r2SCAN+D3(BJ)-ATM predicts that a carbon atom occupying a nitrogen lattice site (C_{N}) (next to 4 Ti) in monoclinic ZrTi2N2O3 (space group C2/m) (1 in 12) has a calculated gap between filled and empty levels of 0.679 eV.
N12 gives Cu2HgSiSe4 (space group Pmn21) a calculated gap between filled and empty levels of 0.163 eV.
DFT-LDA predicts that a neutral H vacancy (5-fold site) in CsKPdH2 (space group I4mm) (25-atom cell) has a calculated gap between filled and empty levels of 0.153 eV.
DFT-LDA gives V substituting for Cr in Cu2CrSe4 (space group P-42m) (1 in 4) a calculated gap between filled and empty levels of 0.000 eV.
HSE gives a bismuth atom occupying a tellurium lattice site (Bi_{Te}) (site 2 of 3) in triclinic CdHgSeTe (space group P1) (1 in 9) a calculated gap between filled and empty levels of 0.000 eV.
GGA-PBEsol predicts that a chlorine atom occupying a selenium lattice site (Cl_{Se}) (site 2 of 2) in orthorhombic Pb2SSe (space group Pmmm) (1 in 6) has a calculated gap between filled and empty levels of 0.000 eV.
HSE gives triclinic In5GaAs2Sb4 (space group P1) a calculated gap between filled and empty levels of 0.000 eV.
DSH gives a neutral germanium monovacancy (V_{Ge}) in monoclinic gadolinium digermanate (Gd2Ge2O7) (space group C2/m) (33-atom cell) a calculated gap between filled and empty levels of 4.904 eV, a net spin moment of the cell of 46 μB and a largest spin moment on one atom of 6.972 μB.